{"compound": "BeCN2", "space_group": "I-4m2", "system": "(100) surface, 11.8 Å film", "method": "r²SCAN+rVV10", "conduction band minimum below the vacuum level [eV]": 2.03}
{"compound": "Hf2Nb2TiC5", "space_group": "R3m, no. 160", "system": "substitutional Ag on the Ti site (Ag_Ti), 1-in-4 replacement", "method": "DFT (PBEsol)", "substitution energy E_sub [eV]": 7.48}